Calculated properties

the gas-phase dissociative electron attachment e⁻ + GaH2(NHtBu) → GaH2 + NHtBu⁻
functional: PBE0-D3(BJ)//ωB97X-D3(BJ)
remark: not checked against measurements
thermochemical threshold energy at 0 K: 2.98 eV

hydrogenated a-Si containing 10 atomic percent hydrogen (represented by H12Si108), reaction Si-Si + HF → Si-F + H-Si of one molecule with one Si-Si bond, one Si–Si bond (2.45 Å) chosen for a low-lying TS, with 4 Si around the attacked atom and 4 Si around the leaving atom, whose other bonds lie at 102°, 114° and 118° to it
functional: rev-vdW-DF2 on r2SCAN+rVV10 geometries
remark: not checked against measurements; a learned potential made the glass; some cells of the glass have a lower form
energy of the molecule beside the bond before it reacts (relative to the free gas and the empty glass): -0.20 eV

the gas-phase dissociative electron attachment e⁻ + MoCpMe → MoMe + Cp⁻
functional: ωB97M-V//ωB97X-D3(BJ)
remark: not checked against measurements
thermochemical threshold energy at 0 K: 1.55 eV

Mg single atom on pristine GaSe monolayer, free-standing, relaxed adsorption geometry
functional: r2SCAN+rVV10
Bader charge of Mg: 0.21 e
Hirshfeld moment of Mg: 0.00 μB
net spin moment: 0 μB
shortest Mg-Se distance: 3.58 Å

Si(CH3)3(N(CH3)2) + Si2H6 → SiH(CH3)2(N(CH3)2) + CH3SiH2SiH3 (gas phase, ligand exchange)
functional: ωB97X-D3(BJ)
Si-C distance (reacting bond in the first reactant): 1.87 Å
Si-C Mayer bond order (reacting bond in the first reactant): 1.13
Hirshfeld charge on the Si in the first reactant: 0.41 e
Si-H distance (reacting bond in the second reactant): 1.49 Å
Si-H Mayer bond order (reacting bond in the second reactant): 0.95
Hirshfeld charge on the Si at the reaction site in the second reactant: 0.2 e

methylated a-SiO2 (SiOCH model) with 2.8 Si-CH3 and 1.4 OH per nm², full inhibitor layer of ethanol (bound by EtOH → C2H5O* + H*, opening a bond of the surface), grafting density 3.4 molecules/nm², 1.45 nm² simulation cell
functional: r2SCAN+rVV10
remark: this method missed its lab check on layers' densities and losses; one patch of a glass that a learned potential made; sensitive to the site; the slab may have a lower form; this layer may not form
mean reaction energy per molecule: -0.83 eV
reaction energy of putting back the most weakly held molecule: -0.72 eV

Ni dissolved interstitially in low-k organosilicate glass (SiCOH) with two CH3 groups for every three Si, midgap Fermi level
functional: r²SCAN
remark: not checked against measurements; the glass is a bond-switching model; a higher charge may be more stable
most stable charge state: 1 e

bare TiN(100) slab, inhibitor layer of butanal (bound by butanal → C4H7O* + ½ H2), grafting density 0.6 molecules/nm², 1.78 nm² simulation cell
functional: r2SCAN+rVV10
work function: 3.02 eV

gas-phase dissociation SiH(NsBu2) → SiH + NsBu2
functional: ωB97M-V//ωB97X-D3(BJ)
remark: not checked against measurements
bond dissociation energy at 0 K: 4.01 eV

reaction of [Cu(H2O)6]²⁺ with C2H3O3⁻ in water to give [Cu(C2H3O3)(H2O)4]⁺ and 2 H2O, ligand, in any protonation state: glycolate
functional: ωB97M-V/SMD//B3LYP-D4 with no outer waters
remark: this method missed its lab check; the method's mean absolute error on like measurements is 8.1 log units
log10 of the binding constant at 25 °C: 8.7
standard Gibbs energy of reaction at 25 °C: -49.6 kJ/mol

gas-phase oxidative addition Rh(C2H4)2(acac) + H2 → RhH2(C2H4)2(acac), acac: acetylacetonate
functional: ωB97M-V//ωB97X-D3(BJ)
remark: this method missed its lab check on activation energies
activation enthalpy at 298 K (from separated reactants, singlet path): 71.0 kJ/mol

unimolecular gas-phase decomposition of GeCl3(NSi2H6) to GeCl3 + NSi2H6
functional: PBE0-D3(BJ)//ωB97X-D3(BJ)
remark: not checked against measurements
bond dissociation energy at 0 K: 3.68 eV

TaF3 on Si-terminated TaSi2(10-12)
functional: optB88-vdW//rev-vdW-DF2
remark: the same calculation in rev-vdW-DF2 missed its lab check; some starts fell apart, so it may be short-lived
adsorption energy (negative if bound): -3.03 eV
formation energy (against Ta(s), HF(g) and H2(g)): -3.99 eV

hydroxylated monoclinic HfO2(-111), with 2.3 terminal OH and 2.3 bridging OH per nm², band of the bend of OH bonded to two Hf (the lower in wavenumber of 2 such; one mode per cell) at the reacting site before the step OH* + CF3COOH → O2CCF3* + H2O, 1.3 nm² cell
functional: r2SCAN+rVV10
remark: such values missed their lab check in r2SCAN+rVV10
harmonic wavenumber: 943 cm-1
harmonic wavenumber with D in place of H: 686 cm-1

gas-phase dissociation Te(SiMe3)F → TeF + SiMe3
functional: B2GP-PLYP-D3(BJ)//ωB97X-D3(BJ)
remark: not checked against measurements
bond dissociation energy at 0 K: 2.84 eV

interstitial H in amorphous InGaZnO4, charge +1, as a hydroxyl whose O is bonded to Ga at 1.90 Å, In at 2.29 Å, with the next O 1.74 Å from H
functional: r²SCAN
remark: a learned potential made the glass; this method's wavenumbers just missed their lab check
harmonic O-H stretch wavenumber: 3320 cm-1
O-H bond length: 0.985 Å
Bader charge of H: 0.61 e